Computed values

Within DD-r2SCANH, C8H16N2O8S2 (P-1, no. 2) (at p = 4.5 GPa) is found to have a computed Eg^dir of 6.165 eV.
Within HSE06, AlKSeS (C2, no. 5) is found to have a computed electronic band gap of 4.03 eV.